Calculated properties

Cu3In (P63/mmc), (0001) surface, 10.7 Å film by PET-OMat-S (machine-learned potential) → surface energy 1.05 J/m²
SrTe3(100) surface (P-421m), film 7.8 angstroms in thickness by DFT-PBEsol → surface energy 0.14 J/m²
Ca2BiAs(110) surface (P4/mmm), film 12.5 angstroms in thickness by DFT-r2SCAN → surface energy 0.50 J/m²
HfAu4Ga(100) surface (Cmmm), film 4.9 angstroms in thickness by DFT-r2SCAN → surface energy 0.95 J/m²
MoCr(311) surface (Fd-3m), film 5.4 angstroms in thickness by PET-OMat-S (machine-learned potential) → surface energy 3.08 J/m²
NiSn2(010) surface (Pnma), film 6.0 angstroms in thickness by DFT-r2SCAN → surface energy 0.73 J/m²
Ga2PSb (C2/m), (010) surface, 3.7 Å film by PET-OMat-S (machine-learned potential) (remark: doubtful) → surface energy 0.34 J/m²
fluorite-type mercury(II) fluoride(110) surface, film 15.7 angstroms in thickness by DFT-HSE06 → surface energy 0.40 J/m²
Pt3Al2 (P63/mmc), (0001) surface, 13.0 Å film by r2SCAN+SOC (remark: doubtful: it includes the strain energy of another functional's geometry) → surface energy 1.16 J/m²
IrAu8(110) surface (I4/mmm), film 6.1 angstroms in thickness by BEEF-vdW (remark: doubtful: it includes the strain energy of another functional's geometry) → surface energy 0.91 J/m²
Sr2CdAs2(100) surface (Cmc21), film 4.4 angstroms in thickness by DFT-HSE06 → surface energy 0.76 J/m²
Ru2GeSi(100) surface (P21), film 9.5 angstroms in thickness by DFT-PBEsol → surface energy 2.07 J/m²
TiMnO4 (P2/c), (001) surface, 9.7 Å film by SevenNet-0 (machine-learned potential) (remark: not the ground state) → surface energy 0.80 J/m²
YHfSb(001) surface (P4/nmm), film 8.1 angstroms in thickness by HSE12s (remark: doubtful: it includes the strain energy of another functional's geometry) → surface energy 0.90 J/m²
YbPt3(111) surface (Pm-3m), film 9.3 angstroms in thickness by HISS (remark: doubtful: it includes the strain energy of another functional's geometry) → surface energy 1.30 J/m²
MgTlO6I(11-20) surface (P312), film 7.8 angstroms in thickness by optPBE-vdW (remark: doubtful: it includes the strain energy of another functional's geometry) → surface energy 1.23 J/m²
LaAu2ZnAl2(11-20) surface (P-3m1), film 8.8 angstroms in thickness by DFT-HSE06 (remark: doubtful: it includes the strain energy of another functional's geometry) → surface energy 1.09 J/m²
Na2HgF4(010) surface (C2/m), film 8.5 angstroms in thickness by PET-MAD-S 1.6 (machine-learned potential) → surface energy 0.49 J/m²
V2TiO5(010) surface (Cmcm), film 9.6 angstroms in thickness by DFT-HSE06 → surface energy 1.06 J/m²
MgY2Rh3 (P-3m1), (10-10) surface, 4.0 Å film by HISS (remark: doubtful: it includes the strain energy of another functional's geometry) → surface energy 1.62 J/m²
In2TeS (Pmn21), (110) surface, 6.3 Å film by DFT-HSE06 (remark: doubtful: it includes the strain energy of another functional's geometry) → surface energy 0.08 J/m²
YbPb (P4/mmm), (101) surface, 13.8 Å film by DFT-HSE06 (remark: doubtful: it includes the strain energy of another functional's geometry) → surface energy 0.51 J/m²
MgCd2Se2Te (P3m1), (11-20) surface, 4.4 Å film by DFT-PBEsol → surface energy 0.29 J/m²
SrS2 (strontium disulfide) (C2/c), (010) surface, film 11.2 angstroms in thickness by DFT-PBEsol → surface energy 0.76 J/m²